DFT results

Ti$_{2}$AlN (0001) on a Cu$_{3}$Al (100) substrate was studied in r²SCAN+rVV10, where its work of separation W$_{sep}$ equals 4.28 J/m2, its shortest distance across the interface equals 2.48 Å and its work function of Ti$_{2}$AlN minus that of Cu$_{3}$Al equals -0.0493 eV.

Within r²SCAN+rVV10, Pt (100) on a Ni$_{3}$P (110) substrate is found to have a work of separation W$_{sep}$ of 3.54 J/m2, a shortest distance across the interface of 2.29 Å and a work function of Pt minus that of Ni$_{3}$P of 0.896 eV.